{"formula": "Al2MgO4 spinel", "sg": "Fd-3m", "case": "uniaxial strain ε = -0.8% along [110]", "xc": "DFT (r2SCAN)", "energy relative to the unstrained structure [meV atom⁻¹]": 0.597, "uniaxial stress (tension positive) [GPa]": -2.372}
{"formula": "CaAg3Ga2", "sg": "Cmmm", "xc": "PET-OMAD-S (machine-learned potential)", "remark": "without LO-TO splitting", "highest phonon wavenumber at q = 0 (without LO–TO splitting) [cm⁻¹]": 223}
{"formula": "CFLaN2", "sg": "Cmcm", "xc": "PET-OMAD-S (machine-learned potential)", "V/N [Å³ per atom]": 13.3}
{"formula": "MoTa2Zr", "sg": "P4/mmm", "xc": "DFT (r2SCAN)", "phonon resistivity ρ_ph perpendicular to c at T = 300 K [uOhm cm]": 29.41, "c-axis ρ_e-ph at 300 K [uOhm cm]": 43.34, "electron-phonon coupling strength λ": 1.041, "average distance an electron travels between collisions at 300 K [nm]": 2.684}